MeOH adsorbed on bare Si(100), with buckled dimers (p(2×2)), coverage 0.85 per nm², intact
functional: CCSD(T)-corrected RPA+rSE//r2SCAN+rVV10
remark: this method missed its lab check
electronic adsorption energy ΔE$_{ads}$, exothermic negative: -1.19 eV

N,N'-diisopropyl-N'',N''-dimethylguanidine adsorbed on hydroxylated α-Al2O3(0001), with 15.3 bridging OH per nm², coverage 0.73 per nm², intact
functional: HSE06-D3//r2SCAN+rVV10
remark: not checked against measurements
electronic adsorption energy ΔE$_{ads}$, exothermic negative: -1.07 eV

InMe3 adsorbed on α-cristobalite SiO2(101) with 2.4 OSiMe3 and 2.4 OH per nm², coverage 0.61 per nm², intact
functional: CCSD(T)-corrected RPA+rSE//r2SCAN+rVV10
remark: not checked against measurements; distant slab atoms move, so it may depend on the cell's size; one of several forms of this termination
electronic adsorption energy ΔE$_{ads}$, exothermic negative: -0.62 eV

O-precovered Ru(0001) (7.9 O per nm²) with adsorbed H$_{2}$, 1.02 nm² cell
functional: RPBE//rev-vdW-DF2
remark: the same calculation in rev-vdW-DF2 missed its lab check on clean surfaces
adsorbate binding energy (negative = attractive): -0.12 eV

ZnMe2 adsorbed on amorphous HfO2 with 6.7 OH per nm², coverage 0.84 per nm², intact
functional: RPBE-D3//r2SCAN+rVV10
remark: not checked against measurements; one small patch, and a learned potential made the glass
electronic adsorption energy ΔE$_{ads}$, exothermic negative: -0.67 eV